Computed values

According to ωB97M-V//ωB97X-D3(BJ), the gas-phase protolysis SiHBr3 + H2 → SiH2Br2 + HBr (remark: this method missed its lab check on activation energies) has an enthalpy of activation at 298 K (singlet pathway, from separated reactants) of 226.8 kJ mol⁻¹.
At the optB88-vdW//rev-vdW-DF2 level, the decomposition step of surface-bound cyclic CH2CH2CH2CH2CH to cyclic CH2CH2CH2CHCH plus adsorbed H on Pt(111) (remark: the same calculation in rev-vdW-DF2 missed its lab check) shows an activation energy from the adsorbed reactant of 0.60 eV.
According to r2SCAN + T-matrix and Boltzmann transport, a Mo atom occupying a Si lattice site in 4H-SiC (polytype 4H, Si k-site, defect charge +1, spin S = 1/2, no carrier-phonon scattering, N_def = 1×10²⁰ cm⁻³, orientational average) (remark: this method missed its lab check on dopants that give free carriers; the defect's scattering is probably a little low; leaves out scattering by the defect's spin or reorientation; rough, as its electronic state depends on the k-points) has a phonon thermal conductivity at 300 K with defect-induced force-constant changes but no mass difference of 253 W/m-K.
At the ωB97M-V/SMD//B3LYP-D4 level, the second transition state in the aqueous cleavage of the Si-B bond of SiH2(OH)-BH3⁻ (a cluster model of boron-doped silicon) by OH⁻ with N(CH3)4⁺ (3 further explicit waters, etchant at 1 mol/L, its parts already together, direct path with no adduct; at this point: Si-O forms, Si-B breaks and 2 H transfers) shows a Wiberg bond order (WBO) of the silicon–boron bond to the leaving group of 0.17, an IAO atomic charge at the Si centre of 1.25 e, a charge of the departing B atom in the intrinsic atomic orbital basis of -0.37 e and a forming-bond Si–O Wiberg index of 0.15.
At the r2SCAN+rVV10 level, one H2 molecule in non-crystalline LaAlO3 (at rest in the lowest-energy site of one cell, centered 2.38 Å from the nearest atom of the pristine glass, shortest contact H–O 2.18 Å) (remark: a learned potential made the glass; a lower site may be missing) shows a rigid-host harmonic ω_max of the guest of 4060 cm-1, a harmonic vibrational frequency of the guest's 2nd highest mode with the glass atoms frozen of 980 cm-1, an ω_harm of the guest (3rd highest mode, fixed host) of 770 cm-1, a harmonic wavenumber ν̃ of the 4th highest guest mode in a rigid glass matrix of 630 cm-1, a harmonic wavenumber ν̃ of the 5th highest guest mode in a rigid glass matrix of 380 cm-1 and a harmonic wavenumber ν̃ of the 6th highest guest mode in a rigid glass matrix of 270 cm-1.
According to rev-vdW-DF2, Ir(CH2CHCH2)3* → Ir(CH2CHCH2)2(CH2CCH2)* + H* on Ir(111) already carrying 1.9 × 10¹⁴ CH2CHCH2/cm² (simulation cell of 1.61 nm² in the surface plane) has a C-H bond length in the transition state (breaking bond) of 1.25 Å, an imaginary frequency of the transition state (magnitude, rigid slab) of 73 cm-1, a net Bader charge of the adsorbate at the transition state of -0.04 e and a ZPE difference between transition state and initial state of -0.08 eV.
According to optB88-vdW//rev-vdW-DF2, RhF6 on H-precovered Rh(111) (9.9 H/nm²) (simulation cell of 1.01 nm² in the surface plane) (remark: the same calculation in rev-vdW-DF2 missed its lab check on clean surfaces) has a surface binding energy of the adsorbate, Eb (negative if bound) of -4.16 eV and a change in adsorption energy relative to the clean surface (positive = weaker binding) of 0.14 eV.
At the HSE06 level, an Y–Mg defect pair (Y(Zr)–Mg(Zr)) in m-ZrO2 (energetically preferred configuration in each charge state) (remark: not checked against measurements) shows a relaxation volume in charge state 0 of 5.6 Å³.
According to r²SCAN, an O atom (bonded to 2 Ga and 1 Zn; 3.43 Å from the defect) at an O vacancy (charge +2; the missing O was bonded to 2 Ga and 2 Zn; nearest metals Ga at 2.0 Å, Zn at 2.4 Å, Ga at 2.8 Å, Zn at 2.9 Å and Zn at 3.3 Å) in a-InGaZnO (In:Ga:Zn = 1:4:1) (remark: not checked against measurements; a learned potential made the glass; without the cell's charged background, about 0.2 eV higher per unit of positive charge; with the core hole its sign may differ) has an initial-state O 1s core-level binding energy shift relative to the O average in the defect-free film of -0.40 eV and an O 1s binding energy shift without final-state effects, relative to the same atom in the absence of the defect of -0.49 eV.
At the r2SCAN+rVV10 on rev-vdW-DF2 geometries level, an ordered monolayer of the phosphonic acid C18H39O3P (R-PO(OH)2 → RPO3H* + ½ H2, R = octadecyl) on unfunctionalized TiN(100) (molecules packed at 4.48 per nm², 2 to a cell) (remark: this kind of calculation missed its lab check; such changes were mostly too negative) shows a work function change upon coating of 0.53 eV.
At the TASK level, interstitial O near the interface of amorphous Al2O3 on amorphous InGa3Zn2O8 (0.2 Å into the amorphous InGa3Zn2O8 from interface 1, bonded to 1 O at charge +2, bonded to 2 Ga + 2 Zn at charge -2) (remark: one site in one model; includes a wider rearrangement of the stack; the defect moves or rebonds away from this site; the same calculation in HSE06 missed its lab check) shows a Hubbard U of the defect level, U_eff, with q = +1 as the middle charge state of 0.70 eV.
At the HSE06 level, O on N's site next to Si on B's site in h-BN (P63/mmc) (at the measured lattice, charge +1, spin 1/2, about Cs symmetry, nucleus: N with 3 B at 1.45 to 1.46 Å, 2.91 Å from the atom with the most spin) shows an a_iso(¹⁴N) of 17.0 MHz, an axial part b of the ¹⁴N hyperfine interaction (A∥ = a_iso + 2b) of 5.15 MHz, a ¹⁴N NQCC of 0.11 MHz, an asymmetry parameter η of 0.16, a local spin population from Voronoi analysis of 0.103 electrons and an atomic s spin population ρs (PAW sphere) of 0.007 electrons.